Simulation summary

## tetragonal ordered W₀.₂₅Mo₀.₇₅ (space group #123)
r²SCAN results
remark: doubtful
density of states within about 0.2 eV of the Fermi level: 0.452 states/eV per atom

## cubic Ni-Pt-Al compound Ni₃PtAl₄ (space group #229)
PET-OMAD-S (machine-learned potential) results
shear modulus (Hill average): 51.90 GPa
Young's modulus (Hill average): 140.9 GPa
highest zone-centre vibration of the computed cell: 371.5 cm⁻¹
energy of mixing from NiAl and PtAl in the Pm-3m structure: 20.27 meV/atom
Poisson's ratio (Hill average): 0.357
longitudinal speed of sound in a polycrystal: 5.426 km/s

## CsCl-type YAu
GGA-PBE results
density of states within about 0.2 eV of the Fermi level: 0.609 states/eV per atom
mean Fermi velocity: 6.013 10⁵ m/s
Drude plasma energy (mean over directions): 5.313 eV
resistivity times mean free path, ρλ (mean over directions): 12.27 10⁻¹⁶ Ω m²

## hexagonal Ti-Ta-Ag compound TiTaAg₂ (space group #187), on the lattice of TiTaCu2
r²SCAN+SOC results
remark: doubtful
mean Fermi velocity: 2.893 10⁵ m/s